First-principles data

When a (100)-oriented slab of Pt$_4$Ni$_4$Ga (around 8 Å in thickness, indices relative to the ordered structure's axes, outermost Ni exchanged for Fe) is calculated with r²SCAN, the density of states within about 0.2 eV of the Fermi level is 0.801 states/eV per atom, the spin polarisation near the Fermi level is -51.12 % and the largest spin moment on one atom is 3.203 μB.
We ran HSE06 on I substituting for Se (site 4 of 6) in Sn2Ge2Se3Te in Pm (1 in 12) (remark: doubtful: it includes the strain energy of another functional's geometry) and found that its substitution energy is 1.1 eV.
We ran RS-DDH on Cl substituting for F (Cl$_{F}$) (site 1 of 3) in NiBF$_5$ in No. 15 (substituted fraction x = 1/20) (remark: not the ground state) and found that its theoretical widest gap near the Fermi level is 7.363 eV, its theoretical gap between filled and empty levels is 7.363 eV, its net spin moment of the cell is 8 μB and its largest spin moment on one atom is 1.818 μB.
When As substituting for Ge (As$_{Ge}$) (site 1 of 2) in Y$_8$Ge$_5$Sn in No. 82 (substituted fraction x = 1/10) is calculated with HSE06, the density of states within about 0.4 eV of the Fermi level is 0.476 states/eV per atom.
When a (100)-oriented surface of W$_2$B$_3$ in No. 44 (12.1-Å-thick slab) is calculated with HISS (remark: doubtful: it includes the strain energy of another functional's geometry), the surface energy is 3.8 J/m2.
We ran HSE06 on MgSe in Cm and found that its hole mass (harmonic mean over directions) is 0.577 m_e.
When Ca$_4$Pd$_2$N in No. 139 is calculated with PBEsol, the density of states within about 0.4 eV of the Fermi level is 0.432 states/eV per atom.
We ran MS-B86bl on a neutral Se-on-W antisite (Se$_{W}$) in TaWS$_2$Se$_2$ in No. 156 (supercell of 24 atoms) and found that its density of states within about 0.4 eV of the Fermi level is 0.458 states/eV per atom.
We ran TM on S substituting for C (S$_{C}$) in Nb$_2$GaC MAX phase (substituted fraction x = 1/8) and found that its density of states within about 0.4 eV of the Fermi level is 0.453 states/eV per atom.
We ran PET-OMat-S (machine-learned potential) on a neutral Cu vacancy (site 7 of 7) in Cu14AlSn in Amm2 (48-atom cell, from the pure elements) and found that its formation energy is 0.8 eV.
When a (100)-oriented surface of ScRu$_4$Sn$_3$ in No. 139 (4.5-Å-thick slab) is calculated with HSE06 (remark: doubtful: it includes the strain energy of another functional's geometry), the surface energy is 1.9 J/m2.
We ran LDA on a neutral Se-on-Ga antisite (site 4 of 4) in Ga2TeSe in P-1 (32-atom cell) and found that its net spin moment of the cell is 1 μB and its largest spin moment on one atom is 0.531 μB.
We ran r²SCAN on a (11$\bar{2}$0)-oriented surface of LaYAsSb in No. 160 (10.8-Å-thick slab) and found that its mean distance to the nearest neighbour is 2.953 Å, its distance between the film's outermost nuclei is 9.172 Å and its shortest distance between two atoms is 2.821 Å.
When a neutral P vacancy in Cs2MgCdP2 in P-4m2 (24-atom cell) is calculated with DD-r²SCANH (remark: doubtful: the run may have ended in a false, metastable or unconverged electronic or spin state), the theoretical widest gap near the Fermi level is 0.855 eV, the net spin moment of the cell is 0.000 μB and the largest spin moment on one atom is 0.000 μB.
We ran PET-MAD-S 1.6 (machine-learned potential) on a neutral Pt-on-Zn antisite (Pt$_{Zn}$) (9-fold site) in Pt$_2$Zn$_3$Sn$_2$ in No. 194 (relative to the pure elements, supercell of 42 atoms) and found that its formation energy is 0.4 eV.
When a neutral P monovacancy (V$_{P}$) (site 1 of 4) in InAl$_4$P$_4$Sb in No. 160 (supercell of 40 atoms) is calculated with r²SCAN+D3(BJ)-ATM (remark: doubtful), the net spin moment of the cell is 0.330 μB and the largest spin moment on one atom is 0.028 μB.